{"formula": "B7N6As", "sg": "No. 160", "xc": "AM05", "density of states within about 0.4 eV of the Fermi energy [states/eV per atom]": 0.061}
{"formula": "Zn5MgS3Te3", "sg": "No. 156", "xc": "HSE06 hybrid DFT", "computed energy gap [eV]": 1.16}
{"formula": "LiSbS", "sg": "No. 12", "case": "at 3 GPa", "xc": "PET-OMAD-S (machine-learned potential)", "remark": "without LO-TO splitting", "highest Γ-point phonon frequency [cm⁻¹]": 474}
{"formula": "LiAg3ZrSe4", "sg": "P-43m", "xc": "HSE06 hybrid DFT", "computed energy gap [eV]": 2.22}